Calculations on the (11-20) surface of Mg2BiN (space group R-3m) (8.2 Å film) with HSE06 yield a calculated E_gap of 0.00 eV. Calculations on Ta2WSi2(101) surface (space group P4/mbm) (d_slab = 12.4 Å) with r2SCAN yield a calculated E_gap of 0.00 eV.